At the r2SCAN ΔSCF on r2SCAN+rVV10 geometries level, an O atom (bonded to C; one of 2 alike) of intact adsorbed CoCp(CO)2 on clean (110)-oriented GaAs surface (surface coverage 0.74 nm⁻²) (remark: its lab check passed, but had no case like this; less sure, as electrons probably drifted into a level that the hole pulls down) shows an EB(O 1s) (adsorbate-free surface E_vac = 0, calibrated to one experimental line) of 538.68 eV.

At the HSE06 ΔSCF on r2SCAN+rVV10 geometries level, a surface O atom (bonded to Mo of the adsorbate; accepting an H bond from O; 1.6 Å above the adsorbate-free surface's top heavy atom) beside reacted MoF6 (turned into F6MoO (with O from the slab, on Ga)) on (0001) face of GaN with three quarters of its outermost gallium atoms bound to OH and the remainder to H2O (surface coverage 0.95 nm⁻²) (remark: its lab check passed, but had no case like this; the slab has an unscreened polarization field; the surface is metastable, as it has a lower form; the slab's own field lowers the top's lines by roughly 0.2 eV against the substrate's; other products may be lower; less sure, as electrons probably drifted into a level that the hole pulls down) shows an EB(O 1s) (adsorbate-free surface E_vac = 0, calibrated to one experimental line) of 537.18 eV.